Calculated properties

LaScTa₂O₈ in Cm; DFT-PBEsol; heat of formation: -3.23 eV/atom
ordered InSe₀.₅S₀.₅, atomically thin sheet, uniaxial strain ε_yy = +1%, y in-plane and ⊥ shortest lattice vector; DFT-PBEsol; lateral strain ε_lat (in-plane): -0.279 %
CuPF₄ in Cmmm, at 12 GPa; DFT-PBEsol; magnetic moment: 0.04 μ_B/atom
B2 CuZn; WC; bulk elastic modulus: 136 GPa; vs experimental value: bulk modulus 116 GPa
ordered In₀.₂₅Ga₀.₇₅N in Pm-3m; SevenNet-0 (machine-learned potential); volume: 10.9 Å^3/atom
Ni2Ti4O9F2 in C2/m; PBE+U; heat of formation: -2.94 eV/atom
Li₂IrIn in F-43m; PET-OMAD-S (machine-learned potential); min. optical phonon freq. at Γ (imag. as negative): 151.1 1/cm
ordered BaZr₀.₅Ti₀.₅O₃ in P4/mmm; DFT-PBEsol; heat of formation: -3.33 eV/atom
Ta₂Mo₂O₁₁ in R-3m, at 2 GPa; MACE-MPA-0+D3(BJ) (machine-learned potential); volume: 15.9 Å^3/atom
ordered InTe₀.₂₅Se₀.₂₅S₀.₅ in P3m1; rVV10 (remark: without LO-TO splitting); ω_max(Γ): 241 1/cm
ordered Hf₀.₅Zr₀.₅S₀.₇₅Se₁.₂₅ in P3m1, +2% (0001) biaxial strain; MACE-MPA-0+D3(BJ) (machine-learned potential); strain energy E_s: 7.849 meV/atom; average in-plane stress (σ_xx + σ_yy)/2 (tensile > 0): 2.594 GPa
K₂VCrF₈ in P2/c; PBE+U; unit-cell parameter a: 7.608 Å; lattice parameter b: 6.301 Å; c-axis lattice parameter: 10.77 Å; lattice parameter β (conventional cell): 134.9 °